compound; symmetry; case; theory; result
AlCuNiTi; F4̄3m; -; SCAN+rVV10; "electronic density of states near the Fermi level (within about 0.2 eV) 0.476 states/eV per atom; avg. Fermi velocity vF 3.468 10⁵ m/s"
Mg₂Pt₃Si; R3̄m; -; SG4; electronic density of states near the Fermi level (within about 0.2 eV) 0.258 states/eV per atom
IrIn2; Fm-3m; -; N12-SX; "electronic density of states near the Fermi level (within about 0.2 eV) 0.411 states/eV per atom; avg. Fermi velocity vF 10.11 10⁵ m/s"
MgRh₅; P6̄2m; +2% (0001) biaxial strain; DFT (LDA); "electronic density of states near the Fermi level (within about 0.2 eV) 1.178 states/eV per atom; strain energy per atom 13.28 meV per atom; average in-plane stress (σxx + σyy)/2 (tensile > 0) 7.790 GPa"
Si₄Ti₃Zr; Pm; -; optB88-vdW; electronic density of states near the Fermi level (within about 0.2 eV) 0.322 states/eV per atom
N₄Ta₂TiZr; P3m1; -; DFT-r2SCAN; electronic density of states near the Fermi level (within about 0.2 eV) 0.336 states/eV per atom
SiVZr; P4/nmm; at the lattice parameters of NbVSi; DFT-r2SCAN; "electronic density of states near the Fermi level (within about 0.2 eV) 0.423 states/eV per atom; unscreened plasma energy averaged over polarisation directions 4.013 eV; intraband plasma energy for polarisation parallel to the basal plane 4.368 eV; intraband plasma frequency ωp (E ∥ c) 3.188 eV; orientationally averaged ρλ figure of merit 14.67 10⁻¹⁶ Ω m²; product of resistivity and electron mean free path in the ab plane 12.49 10⁻¹⁶ Ω m²"
CuNiScSn; F4̄3m; -; MS2; "electronic density of states near the Fermi level (within about 0.2 eV) 0.400 states/eV per atom; avg. Fermi velocity vF 4.574 10⁵ m/s"
InPbS₃; P3̄1m; -; rVV10; "electronic density of states near the Fermi level (within about 0.2 eV) 0.085 states/eV per atom; Voigt–Reuss–Hill shear modulus 10.41 GPa; Young's modulus E in the Hill approximation 27.75 GPa; elastic constant C11 67.81 GPa; elastic constant C12 26.69 GPa; elastic constant C13 14.26 GPa"
Sc2MgZn; P4/mmm; on the lattice of Sc2AgZn; WC; "electronic density of states near the Fermi level (within about 0.2 eV) 1.088 states/eV per atom; avg. Fermi velocity vF 2.189 10⁵ m/s"
Cl₂F₂V; P2/c; -; optB88-vdW+SOC; "electronic density of states near the Fermi level (within about 0.2 eV) 0.653 states/eV per atom; maximum site-projected spin moment 0.972 Bohr magnetons; maximum absolute site-resolved orbital moment m_orb 0.048 Bohr magnetons"
InPd₂Sr; P6₃/mmc; -1% strain applied along the [112̄0] axis; DFT-PBEsol; "electronic density of states near the Fermi level (within about 0.2 eV) 0.471 states/eV per atom; strain energy per atom 0.462 meV per atom; uniaxial tensile stress (negative in compression) -0.750 GPa"
Pt2Si; I4/mmm; +2% uniaxial strain along [001]; r2SCAN+SOC; "electronic density of states near the Fermi level (within about 0.2 eV) 0.239 states/eV per atom; avg. Fermi velocity vF 10.57 10⁵ m/s; strain energy per atom 3.596 meV per atom; uniaxial tensile stress (negative in compression) 3.664 GPa"
CoY₃Zn₂; P4/mmm; -; PBEsol+SOC; "electronic density of states near the Fermi level (within about 0.2 eV) 0.807 states/eV per atom; maximum site-projected spin moment 0.802 Bohr magnetons; maximum absolute site-resolved orbital moment m_orb 0.058 Bohr magnetons"
MgZrAg; P63/mmc; -; DFT-PBEsol; "electronic density of states near the Fermi level (within about 0.2 eV) 0.558 states/eV per atom; Voigt–Reuss–Hill shear modulus 42.22 GPa; Young's modulus E in the Hill approximation 109.0 GPa; elastic constant C11 160.1 GPa; elastic constant C12 58.50 GPa; elastic constant C13 39.32 GPa"
Cu₃Hf₂Rh; P4mm; P = 8 GPa; DFT-PBEsol; electronic density of states near the Fermi level (within about 0.2 eV) 0.495 states/eV per atom
CoGa₂Nb; P4/mmm; at the lattice parameters of VCoGa₂; OFR2; "electronic density of states near the Fermi level (within about 0.2 eV) 0.445 states/eV per atom; avg. Fermi velocity vF 4.450 10⁵ m/s; spin polarisation near the Fermi level 25.95 %; maximum site-projected spin moment 0.411 Bohr magnetons"
Hf4NiCu; P4/mmm; -; PBEsol+SOC; electronic density of states near the Fermi level (within about 0.2 eV) 0.637 states/eV per atom
HfSe₃TeZr; P3m1; -0.75% strain applied along the [11̄00] axis; HSE06+D3(BJ); "electronic density of states near the Fermi level (within about 0.2 eV) 0.128 states/eV per atom; strain energy per atom 0.466 meV per atom; uniaxial tensile stress (negative in compression) -0.827 GPa"
NbNiSi; P6̄2m; -; WC; electronic density of states near the Fermi level (within about 0.2 eV) 0.804 states/eV per atom
TaPd2; Immm; -0.75% uniaxial strain along [001]; DFT-HSE06; "electronic density of states near the Fermi level (within about 0.2 eV) 0.454 states/eV per atom; avg. Fermi velocity vF 6.123 10⁵ m/s; strain energy per atom 0.771 meV per atom; uniaxial tensile stress (negative in compression) -1.954 GPa"
Au₃RhTa₄; I4/mmm; -; DFT-PBEsol; electronic density of states near the Fermi level (within about 0.2 eV) 0.603 states/eV per atom
HfN₃NbZr; P3m1; -0.75% (0001) biaxial strain; DFT-HSE06; "electronic density of states near the Fermi level (within about 0.2 eV) 0.275 states/eV per atom; strain energy per atom 2.219 meV per atom; average in-plane stress (σxx + σyy)/2 (tensile > 0) -4.024 GPa"
CoCrTa₂; Fm3̄m; -; GAM; "electronic density of states near the Fermi level (within about 0.2 eV) 0.685 states/eV per atom; avg. Fermi velocity vF 2.761 10⁵ m/s; spin polarisation near the Fermi level 46.19 %; Voigt–Reuss–Hill shear modulus 106.8 GPa; Young's modulus E in the Hill approximation 274.3 GPa; elastic constant C11 354.3 GPa"